Simulation summary

| Formula | Space group | Case | Method | Remark | Result |
|---|---|---|---|---|---|
| one excess Ga atom in methyl-terminated silicate glass (SiCOH) having 2 methyl groups per 3 Si atoms | - | charge state +2, averaged over the lowest-energy site in each cell | r2SCAN | the glass is a bond-switching model | QB(Ga) 1.41 e; total spin moment of the cell 1 μ_B |
| indium gallium zinc oxide | P2/m | Si at the Ga position adjacent to Li at the Zn position (Si_Ga–Li_Zn), 0 charge state, Ga and Zn arranged in ordered rows | r2SCAN | - | 2-atom average of the Ga net atomic charge (Bader) at 4.3 Å from the defect center 1.93 e; Bader atomic charge at a single Zn site (distance to defect centre: 4.4 Å) 1.34 e |
| GaN(10-10), with one F on each top Ga and one H on each top N | - | surface Ga atom (bonded to F and 3 N; 1.6 Å below the surface's top heavy atom; one of 6 alike) | r2SCAN on r2SCAN+rVV10 geometries | - | Q_Bader of Ga (ground state) 1.74 e; q_Bader(Ga) with the core hole (hole charge included) 2.10 e |
| single Ga atom on freestanding pristine monolayer SnS2 in the 1T phase | - | in its adsorbed configuration | r2SCAN+rVV10 | - | QB(Ga) 0.64 e; r_min(Ga–S) 2.70 Å |
| β-gallium sesquioxide | - | vacant O site adjacent to F at the O position (Va_O–F_O), q = +1, 3-fold coordinated O site, host O–Ga bond lengths 1.84–1.94 Å | r2SCAN | - | Bader atomic charge at a single Ga site (distance to defect centre: 1.0 Å) 1.22 e; Bader atomic charge at a single Ga site (distance to defect centre: 2.2 Å) 1.45 e; Bader atomic charge at a single O site (distance to defect centre: 2.4 Å) -1.28 e; Bader atomic charge at a single O site (distance to defect centre: 2.5 Å) -1.30 e; Bader atomic charge at a single Ga site (distance to defect centre: 2.5 Å) 2.00 e; Bader atomic charge at a single O site (distance to defect centre: 3.0 Å) -1.29 e |
| gallium monoarsenide | - | H at an interstitial site adjacent to N at the As position (H_i–N_As), charge +1, atom: Ga with 1 N at 2.07 Å and 3 As at 2.44 to 2.51 Å, 2.1 Å from the defect | r2SCAN | - | QTAIM atomic charge of Ga in the ground state 0.87 e; Bader charge difference Δq of Ga (defective minus pristine crystal) 0.20 e |
| gallium interstitial in amorphous Ta2N | - | largest-void insertion with ionic relaxation, mean of the per-site values | r2SCAN | a learned potential made the glass | Ga Bader charge in the transition state for the lowest-barrier migration hop -0.43 e; QTAIM atomic volume of Ga at the saddle point of the hop with the smallest migration barrier 17.0 Å^3; Ga magnetic moment at the saddle point of the easiest hop 0.0 μ_B; nearest-neighbor distance of Ga at the saddle point of the lowest-barrier hop 2.28 Å |
| nickel monoaluminide | Pm-3m | Ga substituting for Al at the (110) antiphase boundary, shift vector 1/2[1-11], laterally offset from the ideal fault structure | r2SCAN | - | Bader charge of Ga at the site nearest the fault plane 0.05 e; nearest-neighbor distance of Ga on the site nearest the fault plane 2.463 Å; Bader charge on Ga in the bulk-like region far from the fault 0.18 e; shortest interatomic distance to Ga at a site far from the fault 2.482 Å; ΔV_rel at a site remote from the fault plane 0.3 Å^3 |
| a-HfO2 functionalized with OH at 6.7 groups/nm² | - | Ga atom (bonded to 3 C, and to O of the surface) of intact adsorbed GaMe3, adsorption density 0.84 nm⁻² | r2SCAN on r2SCAN+rVV10 geometries | one small patch, and a learned potential made the glass | Q_Bader of Ga (ground state) 1.36 e; q_Bader(Ga) with the core hole (hole charge included) 1.65 e; ΔN_Bader of the adsorbate (core-hole state minus ground state, overestimates charge transfer) 0.14 |
| CuAu-I ordered InGaAs2 | P-4m2 | vacancy of In next to interstitial H, In and Ga in alternate (001) planes (the real alloy is mostly random), charge -2, atom: Ga with 4 As at 2.44 to 2.52 Å, 4.1 Å from the defect | r2SCAN | - | QTAIM atomic charge of Ga in the ground state 0.64 e; Bader charge difference Δq of Ga (defective minus pristine crystal) -0.04 e |
| interstitial Ga in a-SiCN:H with 39 at.% H | - | charge state +3, averaged over the lowest-energy site in each cell | r2SCAN | the glass is a bond-switching model | QB(Ga) 1.54 e; total spin moment of the cell 0 μ_B |
| extra Ga atom in amorphous sp²-bonded BN | - | charge state +3, averaged over the lowest-energy site in each cell | r2SCAN | the glass is a bond-switching model; charge or spin leaves the guest in some cells; an electronic state is unsure | QB(Ga) 1.40 e; total spin moment of the cell 0 μ_B |
| sapphire (aluminum(III) oxide) | - | vacant O site adjacent to Ga at the Al position (Va_O–Ga_Al), charge +2, atom: Ga with 5 O at 1.82 to 2.06 Å, part of the defect | r2SCAN | - | QTAIM atomic charge of Ga in the ground state 1.92 e |
| individual Ga atom on free-standing graphene with a pore-6 defect (six atoms of one ring removed) and 6 O substitutionals on the rim sites | - | in its adsorbed configuration | r2SCAN+rVV10 | - | QB(Ga) 0.84 e; r_min(Ga–O) 2.70 Å |
| an extra Ga atom in organosilicate glass (SiCOH) with CH2 as a quarter of its bridges | - | charge +1, mean over cells' lowest sites | r2SCAN | the glass is a bond-switching model | QB(Ga) 0.84 e; total spin moment of the cell 0 μ_B |
| an extra Ga atom in amorphous AlN | - | charge +1, mean over cells' lowest sites | r2SCAN | a learned potential made the glass | QB(Ga) 0.42 e; total spin moment of the cell 0 μ_B |
| bixbyite diindium trioxide | Ia-3 | vacant In site adjacent to Ga at the In position (Va_In–Ga_In), charge -3, on the In site with 6 O at 2.18 Å and the In site with 6 O at 2.13 to 2.23 Å, atom: Ga with 6 O at 1.87 to 2.21 Å, part of the defect | r2SCAN | - | QTAIM atomic charge of Ga in the ground state 1.94 e |
| 0.25 ML O(hcp)/Ru(0001)-(2×2) | - | Ga atom (in ClGa; bonded to Cl, and to 3 Ru of the surface) of reacted GaCl3 (split into ClGa (on Ru) and 2 × Cl (on Ru)), adsorption density 0.99 nm⁻² | r2SCAN on r2SCAN+rVV10 geometries | other products may be lower | Q_Bader of Ga (ground state) 0.82 e; q_Bader(Ga) with the core hole (hole charge included) 0.78 e; ΔN_Bader of the adsorbate (core-hole state minus ground state, overestimates charge transfer) 1.01 |
| single Ga atom on free-standing ML 1H-MoS2 with an in-plane S divacancy, both vacancies in the top face at adjacent sites | - | as adsorbed, incident from above | r2SCAN+rVV10 | - | QB(Ga) 0.44 e; Hirshfeld spin moment of Ga 0.03 μ_B; total spin moment of the cell 1 μ_B; r_min(Ga–Mo) 3.12 Å |
| gaseous trimethylgallium (GaMe3) | - | Ga atom (bonded to 3 C), molecule in isolation | r2SCAN on r2SCAN+rVV10 geometries | - | Q_Bader of Ga (ground state) 1.25 e; q_Bader(Ga) with the core hole (hole charge included) 1.52 e |
| gallium monophosphide | - | O at the P position (O_P), in the q = -1 charge state | r2SCAN | - | 2-atom average of the Ga net atomic charge (Bader) at 1.9 Å from the defect center 1.03 e; Bader atomic charge at a single Ga site (distance to defect centre: 2.1 Å) 0.83 e; Bader atomic charge at a single Ga site (distance to defect centre: 2.9 Å) 0.55 e; 3-atom average of the P net atomic charge (Bader) at 3.3 Å from the defect center -0.79 e; 2-atom average of the P net atomic charge (Bader) at 3.6 Å from the defect center -0.81 e; Bader atomic charge at a single Ga site (distance to defect centre: 3.8 Å) 0.79 e |
| interstitial Ga atom in fluorinated silicate glass (SiOF) containing 7% F | - | charge state 0, averaged over the lowest-energy site in each cell | r2SCAN | the glass is a bond-switching model | QB(Ga) 0.14 e; total spin moment of the cell 1 μ_B |
| zinc monoxide | P63mc | Ga replacing Zn at the I2 fault, (0001) plane,, in the q = +1 charge state | r2SCAN | - | Bader charge of Ga at the site nearest the fault plane 1.90 e; nearest-neighbor distance of Ga on the site nearest the fault plane 1.87 Å; Bader charge on Ga in the bulk-like region far from the fault 1.91 e; shortest interatomic distance to Ga at a site far from the fault 1.868 Å |
| scandium trialuminide | Pm-3m | Ga diffusion by exchange with a vacancy, occupying the Al lattice site, associated with a missing Al atom | r2SCAN | - | QB(Ga, TS) from Bader charge analysis -0.99 e; Ga magnetic moment at the saddle point 0.0 μ_B; relaxation volume ΔV_rel at the transition state 2.1 Å^3; minimum Ga-Al distance at the transition state 2.85 Å; minimum Ga-Sc distance at the transition state 2.87 Å |